Ag8Y3 in C2/m by DFT-PBEsol → atomic volume 20 Å³/atom
Co4Fe4SiGe3 in Pm by PET-OMat-S (machine-learned potential) → atomic volume 12 Å³/atom